DFT results

## the reaction Ru(acac)2(CO)2* → Ru(acac)2(CO)* + CO* on Ru(0001) precovered with 13.2 Al per nm², 1.59 nm² cell, acac: acetylacetonate
RPBE//rev-vdW-DF2 results
remark: the surface itself rearranges; the barrier may be far too high, as the path may not begin at the reactant's lowest pose; the search may have missed a lower arrangement of the layer
barrier height from the adsorbed reactant to the transition state: 1.41 eV

## decomposition of surface-bound CH₃CH₂I to surface-bound C₂H₅ and I on Rh(111) with 9.9 coadsorbed F atoms per nm², in-plane cell area 1.01 nm²
RPBE//rev-vdW-DF2 results
barrier height from the adsorbed reactant to the transition state: 0.70 eV
transition-state energy relative to the separately adsorbed products: 0.47 eV
ΔE_a,app (covered − clean), with gas-phase reference states: -0.05 eV

## dissociation of adsorbed CH₃O into adsorbed CH₃ and O on Ir(100)
r2SCAN+rVV10//rev-vdW-DF2 results
remark: the same calculation in rev-vdW-DF2 missed its lab check
barrier height from the adsorbed reactant to the transition state: 1.78 eV